At the r²SCAN level, BaBiNaO₆Zr in P4/nmm (-1.5% uniaxial deformation along [110]) shows a volume per atom of 14.4 Å³/atom.

At the r²SCAN level, LaRbS₂ in R3̄m (remark: without LO-TO splitting) shows a highest Γ-point phonon frequency of 242 cm^-1.

According to r²SCAN, AgAu₂Sn₃ in R3̄c has an electronic DOS in a window of about ±0.4 eV centered on the Fermi energy of 0.346 states/eV per atom.

At the PBE+D3(BJ) level, AlB₃N₃P in Pmm2 shows a ΔH_f of -0.52 eV/atom.